First-principles data

We ran r²SCAN on B2 Mg1 O4 in R-3 and found that its formation enthalpy is -2.66 eV per atom.
We ran r²SCAN+rVV10 on Pt1 Rh1 Sb1 in Pnma and found that its calculated density is 13.73 g/cm^3, its crystal binding energy relative to isolated atoms is 5.23 eV per atom and its electronic DOS g(E_F) is 0.27 per eV per atom.
When Tl2Si2O7 in C2/m (wavelength: 248, thickness: 2000, diameter: 80, bias: 5, gap: HSE06, bands: semilocal) is calculated with AMSET (on r²SCAN's bands), the μ_e in the photodiode is 62.2 cm2/V·s and the hole mobility in the photodiode is 6.9 cm2/V·s.
When Ag1 Na1 Se2 in C2/m is calculated with r²SCAN+rVV10, the calculated density is 4.73 g/cm^3, the energy above the lowest-energy combination of other phases is 94 meV/atom, the crystal binding energy relative to isolated atoms is 2.89 eV per atom and the electronic DOS g(E_F) is 0.16 per eV per atom.